DFT results

formula & case & functional & remark & result \\
\hline
atomic N adsorbed on Pt(111) & - & r²SCAN+rVV10//rev-vdW-DF2 & the same calculation in rev-vdW-DF2 missed its lab check & formation energy relative to NH3(g) and H2(g) 0.96 eV \\
Si2N2O/Si(001) interface with a nearby nitrogen vacancy & a-Si2N2O, 0.4 Å from interface 1, 3-Si-bonded site, EF at Si VBM, chemical potential from the N2 molecule & HISS & one site in one model; not checked against measurements & formation energy of the +1 charge state 1.31 eV; formation energy of the 0 charge state 3.03 eV; formation energy of the -1 charge state 4.35 eV \\
SiHF2 adsorbed on Rh(100) & - & r²SCAN+rVV10//rev-vdW-DF2 & the same calculation in rev-vdW-DF2 missed its lab check & E_f [HF(g)/SiH4(g)/H2(g) reference] -3.98 eV \\
SiH2Cl adsorbed on Ni-terminated δ-Ni2Si(100) (axes b < a < c) precovered with 22.9 Ni per nm² & 1.05 nm² cell & rev-vdW-DF2 & this method missed its lab check on clean surfaces & E_f [SiH4(g)/HCl(g)/H2(g) reference] -3.20 eV; ΔE_ads relative to the clean surface (positive = weaker adsorption) -0.50 eV \\
CH3CHOH adsorbed on Ru(0001) precovered with 2.9 tmm per nm² & 1.02 nm² cell, tmm: trimethylenemethane & optB88-vdW//rev-vdW-DF2 & the same calculation in rev-vdW-DF2 missed its lab check on clean surfaces & E_f [CH4(g)/H2O(g)/H2(g) reference] 2.29 eV; ΔE_ads relative to the clean surface (positive = weaker adsorption) 1.03 eV \\
CF3C(O)CC(CF3)O on Ir(100) & - & rev-vdW-DF2 & this method missed its lab check & ΔE_form (ref. H2O(g), CH4(g), HF(g), H2(g)) 8.30 eV \\
near-interface Si vacancy in HfO2/Si(001) & 3.0 Å into the Si from interface 2, the lower (001) face of Si against HfO2, at a site bonded to 4 Si, Fermi level at the VBM of Si, against Si & DFT (r2SCAN) & one site in one model; a nearby site is lower; a lower state of another sort isn't counted; not converged with the cell's size; not checked against measurements & formation energy of the +1 charge state 3.61 eV \\
Ir(Me-amd)(CO) adsorbed on Si-terminated IrSi(011) (axes b < a < c) precovered with 15.3 Si per nm² & 1.57 nm² cell, Me-amd: N,N'-dimethylacetamidinate & rev-vdW-DF2 & this method missed its lab check on clean surfaces; the surface itself rearranges; the layer is metastable & ΔE_form, energy zero set by solid Ir and CH4, NH3, H2O and H2 gases 3.47 eV; ΔE_ads relative to the clean surface (positive = weaker adsorption) -0.50 eV \\